{"formula": "orthorhombic Hf1 N4 Zr2", "sg": "Pnma", "case": "carriers: holes", "xc": "DFT-HSE06", "minimum effective mass of holes over all directions at the HSE06 level [mₑ]": 0.55, "largest eigenvalue of the HSE06 hole effective mass tensor [mₑ]": 2.48, "assured valence-band density of states effective mass at the HSE06 level [mₑ]": 1.26, "valence-band Nv*K* at the HSE06 level": 1.4, "assured HSE06 complexity factor for holes": 1.4, "smallest HSE06 direct gap between the top two valence bands near the band edge [eV]": 0.27}
{"formula": "orthorhombic Al1 Cd1 Cu1 Te3", "sg": "C2221", "case": "carriers: holes", "xc": "DFT-HSE06", "minimum effective mass of holes over all directions at the HSE06 level [mₑ]": 0.60, "largest eigenvalue of the HSE06 hole effective mass tensor [mₑ]": 0.61, "assured valence-band density of states effective mass at the HSE06 level [mₑ]": 0.70, "valence-band Nv*K* at the HSE06 level": 1.3, "assured HSE06 complexity factor for holes": 1.3, "smallest HSE06 direct gap between the top two valence bands near the band edge [eV]": 0.02}
{"formula": "cubic Al3 Bi1 Ga12 P16", "sg": "I-43m", "case": "carriers: holes", "xc": "DFT-HSE06", "minimum effective mass of holes over all directions at the HSE06 level [mₑ]": 1.30, "largest eigenvalue of the HSE06 hole effective mass tensor [mₑ]": 1.30, "assured valence-band density of states effective mass at the HSE06 level [mₑ]": 5.39, "valence-band Nv*K* at the HSE06 level": 8.4, "assured HSE06 complexity factor for holes": 8.4, "smallest HSE06 direct gap between the top two valence bands near the band edge [eV]": 1.22}
{"formula": "Ga4Al2O9", "sg": "P-3c1", "case": "carriers: holes", "xc": "DFT-HSE06", "minimum effective mass of holes over all directions at the HSE06 level [mₑ]": 2.15, "largest eigenvalue of the HSE06 hole effective mass tensor [mₑ]": 2.22, "assured valence-band density of states effective mass at the HSE06 level [mₑ]": 3.13, "valence-band Nv*K* at the HSE06 level": 5.2, "assured HSE06 complexity factor for holes": 2.0, "smallest HSE06 direct gap between the top two valence bands near the band edge [eV]": 0.02}
{"formula": "B3 aluminum monophosphide", "case": "carriers: holes", "xc": "DFT-HSE06", "minimum effective mass of holes over all directions at the HSE06 level [mₑ]": 0.69, "largest eigenvalue of the HSE06 hole effective mass tensor [mₑ]": 0.69, "assured valence-band density of states effective mass at the HSE06 level [mₑ]": 1.58, "valence-band Nv*K* at the HSE06 level": 3.5, "assured HSE06 complexity factor for holes": 3.5, "smallest HSE06 direct gap between the top two valence bands near the band edge [eV]": 0.00}